First-principles data

Zr₅Al₃N (space group P6₃/mcm), N self-interstitial (Nᵢ) by r2SCAN (remark: in a cell of 18 atoms) -> binding energy Eb of one inserted N atom 2.12 eV, volume change on inserting one N atom 1.0 Å3
TiGeSi (space group C2/c), interstitial N by r2SCAN -> binding energy Eb of one inserted N atom -0.90 eV, volume change on inserting one N atom 9.7 Å3, total magnetic moment of the cell with one extra N atom relative to the pristine cell 0.00 Bohr magnetons